{"compound": "MoSi₅Sn₆", "space_group": "P3m1", "method": "GGA-PBEsol", "spin polarization near the Fermi level [%]": 13.58}
{"compound": "beta-TiBr3", "space_group": "P63/mcm", "system": "at 3 GPa", "method": "optB86b-vdW", "remark": "doubtful", "spin polarization near the Fermi level [%]": 42.67}
{"compound": "ZrVCu", "space_group": "Imma", "system": "on the lattice of ZrVIr", "method": "HSE", "spin polarization near the Fermi level [%]": -18.12, "highest spin moment of any atom [Bohr magnetons]": 2.153}
{"compound": "EuMn₂Sb₂", "space_group": "P3m1", "method": "GGA-PBEsol", "spin polarization near the Fermi level [%]": 62.92, "highest spin moment of any atom [Bohr magnetons]": 6.733}
{"compound": "MnCuZn₆", "space_group": "P4/mmm", "system": "+2% biaxial strain parallel to (001)", "method": "WC", "remark": "doubtful", "spin polarization near the Fermi level [%]": -27.37}
{"compound": "Ti2Cu3Ga", "space_group": "P4/mmm", "system": "on the lattice of Ti2Ru3Ga", "method": "GGA-PBEsol", "spin polarization near the Fermi level [%]": -5.83, "highest spin moment of any atom [Bohr magnetons]": 0.284}
{"compound": "ordered EuRh₂As₀.₅P₁.₅", "space_group": "Amm2", "method": "HSEsol", "spin polarization near the Fermi level [%]": 20.40, "highest spin moment of any atom [Bohr magnetons]": 6.874}
{"compound": "Mn₄Pd₃Pt", "space_group": "P4/mmm", "method": "AM05", "remark": "not the ground state; doubtful", "spin polarization near the Fermi level [%]": -40.85}
{"compound": "Ag₃PdNi", "space_group": "P2/m", "system": "P = 16 GPa", "method": "r²SCAN", "remark": "doubtful", "spin polarization near the Fermi level [%]": -35.30, "highest spin moment of any atom [Bohr magnetons]": 0.521}
{"compound": "Sc4ZrTiIn6", "space_group": "I4/mmm", "method": "r²SCAN", "spin polarization near the Fermi level [%]": 18.47, "highest spin moment of any atom [Bohr magnetons]": 1.034}
{"compound": "Dy4Pt4BiSb3", "space_group": "P-43m", "method": "GGA-PBEsol", "spin polarization near the Fermi level [%]": -90.07, "highest spin moment of any atom [Bohr magnetons]": 4.809}
{"compound": "Cu3Au-type NiPt₃", "method": "r²SCAN", "remark": "doubtful", "spin polarization near the Fermi level [%]": -47.57}
{"compound": "YTiF6", "space_group": "Fm-3m", "method": "r²SCAN", "spin polarization near the Fermi level [%]": 100, "highest spin moment of any atom [Bohr magnetons]": 0.780}
{"compound": "NdRh₂Pt₃", "space_group": "Cmmm", "method": "r2SCAN-L", "spin polarization near the Fermi level [%]": 11.18, "highest spin moment of any atom [Bohr magnetons]": 2.882}
{"compound": "CoCuAu₈", "space_group": "Cmmm", "method": "HSEsol", "remark": "not the ground state", "spin polarization near the Fermi level [%]": -12.48, "highest spin moment of any atom [Bohr magnetons]": 2.527}
{"compound": "ScZrRuCo", "space_group": "F4̄3m", "system": "in the unit cell of ScZrRuIr", "method": "HSE", "spin polarization near the Fermi level [%]": -0.21, "highest spin moment of any atom [Bohr magnetons]": 1.631}